Simulation summary

Calculations on hafnium indium carbide(11-20) surface [R3m, #160] (d_slab = 8.2 Å) with DFT-HSE06 yield a calculated VBM–CBM gap of 0.00 eV. Experimentally, bulk Hf2InC (211 MAX phase, P63/mmc) has a band gap of 0 eV (a metal, no gap).
With DFT-HSE06, we obtain for the point defect Vac_F (q = 0) in F6 Fe1 Ga1 Rb1 [P312, #149] (27-atom host supercell) a calculated largest energy gap near the Fermi level of 2.122 eV, a calculated energy of the lowest unoccupied state relative to the highest occupied state of 0.266 eV, a total spin moment per cell of 13 Bohr magnetons and a largest local spin magnetic moment μ_spin of 3.749 Bohr magnetons.
Calculations on the point defect F_O in nickel orthosilicate [Fd-3m, #227] (1-in-16 replacement) with DFT-HSE06 yield a calculated energy of the lowest unoccupied state relative to the highest occupied state of 2.111 eV, a total spin moment per cell of 15 Bohr magnetons and a largest local spin magnetic moment μ_spin of 1.752 Bohr magnetons.
Calculations on the (010) surface of TaNbNi2Al4 [Cm] (9.4 Å film) with DFT-HSE06 yield a N(E) within ~0.2 eV of EF of 0.495 states/eV per atom.
Calculations on zirconia(010) surface [C2/m, #12] (d_slab = 11.8 Å) with DFT (LDA) yield a VBM depth below vacuum of 6.86 eV.
With DFT (LDA), we obtain for Fe1 Ir1 Pd1 Rh1 [P4mm, #99] a N(E) within ~0.4 eV of EF of 1.249 states/eV per atom and a largest local spin magnetic moment μ_spin of 2.594 Bohr magnetons.
Calculations on Be2 Ca1 P2(11-20) surface [P-3m1, #164] (d_slab = 9.3 Å) with DFT-HSE06 yield a VBM depth below vacuum of 4.42 eV.
With DFT-r2SCAN, we obtain for the point defect In_Zn (next to 2 S and 2 Se) in Cd2 S2 Se3 Zn3 [Imm2, #44] (1-in-9 replacement) a ΔE_sub of 1.51 eV.